First-principles data

| formula | symmetry | functional | result |
|---|---|---|---|
| BiAuO2 | #15 | r2SCAN | density 9.00 g/cm3; E_coh 3.58 eV per atom; electronic DOS g(E_F) 0.03 per eV per atom |
| Pd5PtSnSi2 | #6 | r2SCAN | density 10.94 g/cm3; energy above the convex hull of competing phases 18 meV/atom; E_coh 4.96 eV per atom; electronic DOS g(E_F) 0.19 per eV per atom |
| Cs2InBTe5 | Cc | r2SCAN+rVV10 | density 4.80 g/cm3; energy above the convex hull of competing phases 98 meV/atom; E_coh 3.14 eV per atom |
| LaAc2GaN3 | #4 | r2SCAN | density 8.35 g/cm3; energy above the convex hull of competing phases 17 meV/atom; E_coh 5.27 eV per atom; electronic DOS g(E_F) 0.06 per eV per atom |
| CsMg2RhSb3O11(OH) | #2 | r2SCAN | density 5.49 g/cm3; energy above the convex hull of competing phases 7 meV/atom; E_coh 4.49 eV per atom |
| LiSr3AlSb2Se2 | P21/c | r2SCAN+rVV10 | density 4.45 g/cm3; energy above the convex hull of competing phases -4 meV/atom; E_coh 3.97 eV per atom |
| Ca3N4 | #12 | r2SCAN | density 2.73 g/cm3; energy above the convex hull of competing phases 45 meV/atom; E_coh 4.35 eV per atom |
| Ag3CdGa2Te6 | #6 | OFR2 | density 6.06 g/cm3; electronic DOS g(E_F) 0.32 per eV per atom |
| Ti2Ge2N | #186 | r2SCAN | density 6.11 g/cm3; E_coh 5.20 eV per atom; electronic DOS g(E_F) 0.527 per eV per atom |
| Y2Te2Se | #166 | r2SCAN | density 5.13 g/cm3; energy above the convex hull of competing phases 104 meV/atom; E_coh 4.82 eV per atom |
| NaAlC | #129 | r2SCAN | density 2.60 g/cm3; energy above the convex hull of competing phases 186 meV/atom; E_coh 4.04 eV per atom |
| TaNTe | #129 | r2SCAN | density 7.10 g/cm3; energy above the convex hull of competing phases 246 meV/atom; E_coh 5.64 eV per atom; electronic DOS g(E_F) 0.56 per eV per atom |
| MgHf12InGe4C6 | #174 | r2SCAN | density 11.12 g/cm3; E_coh 6.71 eV per atom; electronic DOS g(E_F) 0.35 per eV per atom |
| TaNbC | #62 | r2SCAN | density 11.35 g/cm3; energy above the convex hull of competing phases 27 meV/atom; E_coh 7.96 eV per atom |
| Be4PaN4 | #87 | r2SCAN | density 7.01 g/cm3; energy above the convex hull of competing phases 138 meV/atom; E_coh 5.78 eV per atom |
| AgAl15O24 | #146 | r2SCAN | density 4.26 g/cm3; energy above the convex hull of competing phases 55 meV/atom; E_coh 6.18 eV per atom |